Calculated properties

Q: What does r²SCAN+rVV10 give for the etch step (*O)3Si(OSi(CH3)3) + HF(g) → (*O)3SiF + Si(CH3)3(OH)(g) (HF replacing OSi(CH3)3) on a-SiO2 with 2.1 OSiMe3/nm² and 2.1 OH/nm² (Si site, reactant r(Si-O) = 1.59, 1.61, 1.65, 1.65 Å, rupture of the 1.59 Å bond, A_cell = 1.45 nm²) (remark: one patch of a glass that a learned potential made; one site of one small amorphous model)?
A: The change in the cell's outward dipole (after the step, with any gaseous product gone, from the surface before the step) is -0.16 e Å.

Q: What does r²SCAN ΔSCF on r²SCAN+rVV10 geometries give for a surface Mo atom (bonded to 10 Mo, and to O of the adsorbate; 0.1 Å above the adsorbate-free surface's top heavy atom; one of 4 alike) beside reacted Si(nPr)(OMe)3 (split into C5H13O2Si (on Mo) and CH3O (on Mo)) on clean Mo(110) surface (adsorbed at a surface density of 0.65 × 10¹⁴ per cm²) (remark: its lab check passed, but had no case like this; other products may be lower)?
A: The core-level Mo 3d5/2 binding energy (from the Fermi level, calibrated to one measured line) is 227.79 eV, the core-level Mo 3d5/2 binding-energy shift (relative to the substrate's own line) is -0.11 eV, the initial-state part of the Mo 3d5/2 shift (relative to the substrate's own line) is 0.05 eV and the final-state (screening) part of the Mo 3d5/2 shift (relative to the substrate's own line) is -0.16 eV.

Task: estimate the r²SCAN-D4//ωB97X-D3(BJ) result for the gas-phase dissociative ionization e⁻ + FeCpH(CO) → FeCpH⁺ (rearranged) + CO + 2 e⁻ (remark: not checked against measurements).
Answer: thermochemical threshold energy at 0 K 9.38 eV

Task: estimate the HSE06 on r²SCAN geometries result for an In atom (bonded to 6 O; 3.98 Å from the defect) at an O vacancy (charge +2; the missing O was bonded to 2 In and 1 Ga; nearest metals Ga at 2.0 Å, In at 2.0 Å, In at 2.9 Å, In at 3.4 Å and Ga at 3.5 Å) in amorphous 1:2:1 indium-gallium-zinc oxide (remark: such values missed their lab check, which had only other elements; a learned potential made the glass; includes a lasting rearrangement of the glass).
Answer: quadrupole coupling C_Q of ¹¹⁵In -185 MHz

Task: estimate the r2SCAN meta-GGA result for a Nb-on-Si substitution (NbSi) in β-trisilicon tetranitride (total magnetization (μB): 1 for q = -2, 0 for q = -3) (remark: one charge is never the lowest (negative U); one charge would lose its carrier to a band; such values missed their lab check).
Answer: relaxation energy (charge -2, from the geometry of charge -3) 1.84 eV and relaxation energy (charge -3, from the geometry of charge -2) 0.94 eV

Task: estimate the HSE06 on r²SCAN geometries result for an O atom (bonded to 1 In and 2 Zn; to 2 In and 2 Zn without the defect; 3.92 Å from the defect) at interstitial H (charge -1; as a hydroxyl; nearest metals Zn at 2.4 Å, Zn at 2.7 Å, In at 2.7 Å, In at 2.7 Å and In at 2.8 Å) in amorphous In-Ga-Zn oxide (In:Ga:Zn = 1:3:6) (remark: such values missed their lab check; a learned potential made the glass; metals trap two of the electrons, and in HSE06 such forms are almost never as stable as charge +1; includes a lasting rearrangement of the glass).
Answer: quadrupole coupling C_Q of ¹⁷O 4.52 MHz

Task: estimate the r²SCAN ΔSCF on HSE06+D3(BJ) geometries result for the mean line of the regular Al atoms inside the amorphous Al2O3 in a stack of amorphous Al2O3/monolayer WSe2 stack (remark: one small model of the interface).
Answer: core-level Al 2p binding energy (from the valence band maximum of monolayer WSe2, calibrated to one measured line) 74.41 eV

Task: estimate the DFT-LDA result for wurtzite AlN with Sc on 33.3% of the cation sites, with the dopants filling adjacent basal planes in turn (stress-free, Al32Sc16N48 cell).
Answer: longitudinal sound speed along c at open circuit 9.12 km/s

Q: What does r²SCAN on r²SCAN+rVV10 geometries give for a polar o-phase (Pca21) HfO2 (111) film with 5 layers of metal ions and vacuum on both sides (slab at +1.5% equibiaxial strain, polar axis along [001], coverage of 1 OH⁻ (positive face) and 1 H⁺ (negative face) per 46 Å²) (remark: not checked against measurements)?
A: The surface energy (mean of both faces, relative to the equally strained crystal and free H2O at 0 K) is 1.15 J/m2, the energy relative to the bulk monoclinic (P21/c) phase without strain and free H2O at 0 K is 406.2 meV per cation, the energy of the equally strained crystal that it was cut from relative to the bulk monoclinic (P21/c) phase without strain is 73.8 meV per cation and the energy change from the bare film (per pair of charges put on the faces, taking up H2O, negative if favorable) is -2.239 eV.

Task: estimate the transition-state theory with Eckart tunneling on ωB97M-V//ωB97X-D3(BJ) result for the gas-phase protolysis ScBr3 + HCOOH → Sc(HCOO)Br2 + HBr (remark: this method missed its lab check on rates; in ωB97M-V at 300 °C it's limited by collisions, so only an upper bound; overstated, as the saddle lies below the reactants).
Answer: log10 of the rate constant in cm³ molecule⁻¹ s⁻¹ (100 °C, high-pressure limit) -9.5, log10 of the rate constant in cm³ molecule⁻¹ s⁻¹ (200 °C, high-pressure limit) -9.4, log10 of the rate constant in cm³ molecule⁻¹ s⁻¹ (300 °C, high-pressure limit) -9.5 and log10 of the rate constant in cm³ molecule⁻¹ s⁻¹ (400 °C, high-pressure limit) -9.7

Q: What does rev-vdW-DF2 give for the O-transfer step from adsorbed CCHCHCHCO to the Rh(111) surface, CCHCHCHCO* → CCHCHCHC* + O*?
A: The C-O distance in the transition state (breaking bond) is 1.89 Å, the magnitude of the transition state's imaginary frequency (rigid slab) is 479 cm-1, the net Bader charge on the adsorbate in the transition state is -1.03 e and the zero-point correction to the forward barrier is -0.06 eV.

Q: What does HSE06 on r²SCAN geometries give for an O atom (bonded to 1 In and 2 Ga; 3.23 Å from the defect) at an O vacancy holding two H (charge +2; as one H on metal and a hydroxyl; the missing O was bonded to 3 In and 1 Zn; nearest metals In at 1.8 Å, Zn at 2.0 Å, In at 2.4 Å, In at 2.6 Å and Ga at 3.5 Å) in amorphous InGaZnO4 (a-InGaZnO4) (remark: such values missed their lab check; a learned potential made the glass; includes a lasting rearrangement of the glass)?
A: The quadrupole coupling C_Q of ¹⁷O is 4.28 MHz.

Task: estimate the r2SCAN meta-GGA result for a free-standing 3.03 nm thick (110) film of scandium trialuminide (Pm-3m, cubic) (21 atomic layers thick, Al-terminated top and bottom, current in the [001] direction at 300 K, site-projected within atomic spheres).
Answer: share of the ballistic conductance (layer 7 from the top, Al) 1.9 %, share of the ballistic conductance (layer 8 from the top, Al/Sc) 6.7 %, share of the ballistic conductance (layer 9 from the top, Al) 1.8 %, share of the ballistic conductance (layer 10 from the top, Al/Sc) 6.9 % and share of the ballistic conductance (layer 11 from the top, Al) 1.9 %

Q: What does a collision-limit estimate on r²SCAN-D4//PBE0-D3(BJ) give for the gas-phase reaction ZnHMe → ZnH + Me (remark: not checked against measurements)?
A: The log10 of an upper bound on the high-pressure rate constant in s⁻¹ (200 °C) is -14.2, the log10 of an upper bound on the high-pressure rate constant in s⁻¹ (300 °C) is -8.7 and the log10 of an upper bound on the high-pressure rate constant in s⁻¹ (400 °C) is -4.8.

Task: estimate the PBEsol on HSE06 geometries result for a Si dangling bond (backed by three Si, a centre of the Pb family) (charge 0; spin moment 1 μB; 1.1 Å into the Si from the interface; nearest its centre are Si at 0.0 Å, Si at 2.3 Å and Si at 2.4 Å) in a stack of model 2 of the SiO2/Si(001) interface (remark: atoms' shifts narrowly missed their lab check; one small model of the interface).
Answer: initial-state Si 2p binding-energy shift caused by the defect (one atom 4.1 Å from the defect's centre) -0.01 eV

Q: What does RPBE//rev-vdW-DF2 give for the reaction Ru(Me-amd)2* → Ru(Me-amd)* + Me-amd* on Ru(10-11) (Me-amd: N,N'-dimethylacetamidinate) (remark: this method puts whole depositions too far uphill)?
A: The reaction energy (each species adsorbed separately) is -0.09 eV.

Q: What does r²SCAN+rVV10 give for polar orthorhombic (Pca21) ZrO2 with Gd on 6.25% of the cation sites and F on 3.12% of the anion sites (stress-free, one Zr30Gd2O62F2 SQS, monodomain, 1 = long axis, 3 = polarization direction with fluorite as the nonpolar reference)?
A: The clamped-ion piezoelectric constant e33 is 0.62 C/m², the internal-strain part of the piezoelectric constant e33 is -2.20 C/m² and the clamped-ion elastic constant C33 is 416 GPa.

Task: estimate the PBE0-D3(BJ)//ωB97X-D3(BJ) result for the gas-phase dissociative ionization e⁻ + SiF(NMe2)2 → Si(NMe2)2 + F⁺ + 2 e⁻ (remark: not checked against measurements).
Answer: thermochemical threshold energy at 0 K 22.10 eV

Q: What does rev-vdW-DF2 on r²SCAN+rVV10 geometries give for one Kr atom in amorphous AlN (at one cell's lowest site, centred 0.85 Å from the nearest atom of the undisturbed glass, closest contact Kr to Al 2.40 Å) (remark: not checked against measurements; a learned potential made the glass; bonds of the glass change)?
A: The solution energy (from the free gas, negative if bound) is 4.30 eV.

Q: What does r²SCAN+rVV10 give for EtI adsorbed on Si(100)-(2×1), with one OH and one H on each dimer, and every OH on the same side of the row (associative (non-dissociative) adsorption at 0.85 nm⁻²) (remark: not checked against measurements)?
A: The adsorption energy (negative if bound) is -0.44 eV.

Q: What does LAK on r²SCAN geometries give for an O atom (bonded to 1 In and 2 Ga; 3.32 Å from the defect) at interstitial H (charge +1; as a hydroxyl; nearest metals Ga at 2.4 Å, In at 2.5 Å, Zn at 2.8 Å, Ga at 2.9 Å and In at 3.4 Å) in amorphous 2:2:1 indium-gallium-zinc oxide (remark: such values missed their lab check; a learned potential made the glass)?
A: The quadrupole coupling C_Q of ¹⁷O is 4.63 MHz.

Task: estimate the r²SCAN-D4//ωB97X-D3(BJ) result for the reaction Ru(C4H6)(CO)3(g) + e⁻ → Ru(C4H6)(CO)2⁺(g) + CO(g) + 2e⁻ (ligand: butadiene) (remark: not checked against measurements).
Answer: thermochemical threshold energy at 0 K 9.18 eV

Task: estimate the r²SCAN+rVV10 result for an MFM capacitor at V = 0 (film: Pca21 Hf0.5Zr0.5O2 (001), both electrodes: Cu (110)) (8-cation-layer ordered-alloy film, fcc Cu coherently strained to it, single domain, atomically abrupt interfaces, cubic fluorite as the polarization reference, P pointing from layer 1 to the last layer) (remark: not checked against measurements).
Answer: density of states at the Fermi level in cation plane 1 0.050 per eV per cation, density of states at the Fermi level in cation plane 2 0.0031 per eV per cation, density of states at the Fermi level in cation plane 3 0.00019 per eV per cation, density of states at the Fermi level in cation plane 4 1.9e-05 per eV per cation, density of states at the Fermi level in cation plane 5 5.1e-05 per eV per cation and density of states at the Fermi level in cation plane 6 0.00066 per eV per cation

Task: estimate the r2SCAN meta-GGA result for the F–vacancy complex (FC–VC) in 4H-carborundum (4H polytype, -1 charge state, C site with 4 Si neighbors at 1.89 Å).
Answer: Bader charge of Si (one atom 3.7 Å from the defect's centre) 2.73 e, Bader charge of C (mean over 2 atoms 3.9 Å from the defect's centre) -2.75 e, Bader charge of C (one atom 4.3 Å from the defect's centre) -2.69 e and Bader charge of C (one atom 4.5 Å from the defect's centre) -2.76 e